LAK on r2SCAN geometries predicts that an O atom (bonded to 1 In, 2 Ga and 1 Zn; 2.91 Å from the defect) at an O vacancy (charge 0; the missing O was bonded to 2 In, 1 Ga and 1 Zn; nearest metals Ga at 1.5 Å, Zn at 1.8 Å, In at 2.0 Å, In at 2.5 Å and Zn at 3.3 Å) in a-InGaZnO4 (cooling rate 3 K/ps) (remark: such values missed their lab check; a learned potential made the glass) has a ¹⁷O C_Q of 2.96 MHz.